DFT results

Ca2CuF6 (calcium copper fluoride) (#136) by r2SCAN → electron mass (in the ab plane) 10 m_e